[r²SCAN+rVV10] La3Si3Cl2 (No. 12): real part of the dielectric function at 633 nm = 7.1, imaginary relative permittivity (2nk) at 633 nm = 12
[r2SCAN] Ca3Pd2Sn4 (C2/m): real part of the dielectric function at 633 nm = 0.44, imaginary relative permittivity (2nk) at 633 nm = 14
[r2SCAN] Fe2GaAl intermetallic (No. 139): Drude plasma frequency = 4.51 eV, root-mean-square Fermi velocity = 5.16 ×10⁵ m/s, λ × ρ0 = 12.8 ×10⁻¹⁶ Ω m², minimum plasma energy ħω_p = 3.60 eV, max. plasma freq. = 4.91 eV, product of resistivity and electron mean free path along the most favourable axis = 10.7 ×10⁻¹⁶ Ω m²
[r²SCAN+rVV10] Rb2HgZn2Cl6 (P-1): distance between the nearest zinc and chlorine atoms = 2.22 Å, distance between the nearest rubidium and chlorine atoms = 3.27 Å, distance between the nearest mercury and zinc atoms = 3.39 Å
[r2SCAN] CaYIn intermetallic (No. 156): density of electronic states at εF = 0.19 per eV per atom
[HSE06] Ca2CrZrO6 (P21/c): max abs(m) in Cr atomic spheres = 1.70 μ_B
[r²SCAN+rVV10] 2H-NbSe2: avg. Bader charge (Nb) = 1.53 e, avg. Bader charge (Se) = -0.76 e
[r2SCAN] CaYPtCu (Amm2): modulus of elasticity in shear = 27.4 GPa, elastic modulus = 72.6 GPa, Poisson's ratio (μ) = 0.32, D_calc = 7.17 g/cm3, inverse volume compressibility = 67.8 GPa, universal anisotropy factor AU = 0.27
[r²SCAN+rVV10] barium palladium bismuth antimonide BaPd2BiSb (No. 11): imaginary part of the interband dielectric function at 0.5 eV = 80, imaginary part of the interband dielectric function at 0.75 eV = 42, imaginary part of the interband dielectric function at 1 eV = 27, imaginary part of the interband dielectric function at 1.25 eV = 20, imaginary part of the interband dielectric function at 1.5 eV = 12, imaginary part of the interband dielectric function at 2 eV = 6.8
[r2SCAN] lithium tantalum oxide Li2TaO3 (No. 71): unsigned quadrupole coupling constant (QCC) of Ta = 385 MHz, highest pure quadrupole resonance frequency of tantalum = 82.2 MHz
[r2SCAN] NbMo6Cr (Amm2): modulus of elasticity in shear = 114 GPa, elastic modulus = 296 GPa, Poisson's ratio (μ) = 0.30, D_calc = 9.67 g/cm3, inverse volume compressibility = 243 GPa, universal anisotropy factor AU = 0.37
[r²SCAN shifted to the HSE06 gap] lithium copper chloride Li2CuCl4 (No. 12): refractive index n (λ → ∞) = 1.80, high-frequency dielectric constant ε∞ = 3.25, refractive index n (λ = 589 nm) = 1.86, Δn(λ → ∞) = 0.175, Δn(589 nm) = 0.222, V-number = 15